Simulation summary

| compound | system | method | remark | Cu kinetic energy perpendicular to the surface at 13.79 fs [eV] | Cu kinetic energy perpendicular to the surface at 25.24 fs [eV] | Cu kinetic energy perpendicular to the surface at 39.91 fs [eV] | Cu kinetic energy perpendicular to the surface at 55.65 fs [eV] | Cu kinetic energy perpendicular to the surface at 70.11 fs [eV] | Cu kinetic energy perpendicular to the surface at 89.39 fs [eV] |
|---|---|---|---|---|---|---|---|---|---|
| initially bare Cu(111), then modified (added F: 9.1 per nm²) | recoil ejection of Cu from the surface, kick along the outward normal to the Cu atom, which has 9 Cu-Cu and 2 Cu-F bonds to the surface and lies 1.33 Å below the highest atom, 0.66 nm² cell at 0 K, one trajectory after a recoil of 5.908 eV | r2SCAN molecular dynamics | may be off, as the trajectory didn't conserve energy well | 5.37 | 4.56 | 3.98 | 3.36 | 2.78 | 2.08 |